Simulation summary

formula, symmetry, case, method, remark, result
NiIn6, "P4/mmm, tetragonal", "Al(In) defect (site 3 of 3), substituted fraction x = 1/24", PBEsol, -, "near-Fermi-level density of states (DOS, window half-width ≈ 0.4 eV) 0.489 states/eV per atom"
Sc2Pd8Zn2In3Ga, "Immm, orthorhombic", -, PBEsol, -, "near-Fermi-level density of states (DOS, window half-width ≈ 0.4 eV) 0.393 states/eV per atom; alloy formation enthalpy from the Immm parent compounds ScPd4ZnGa2 and ScPd4ZnIn2 5.150 meV per atom"
Ba2LiOsO6, "Fm-3m, cubic", "neutral V(Li) defect, periodic cell with 40 atoms", TM, -, "near-Fermi-level density of states (DOS, window half-width ≈ 0.4 eV) 0.472 states/eV per atom"
cubic Laves phase NbCr2, -, "Cu(Cr) defect, substituted fraction x = 1/16", r2SCAN, "doubtful: the average over energy may be far from the value at the Fermi level itself, and can even change the other way", "near-Fermi-level density of states (DOS, window half-width ≈ 0.4 eV) 0.957 states/eV per atom"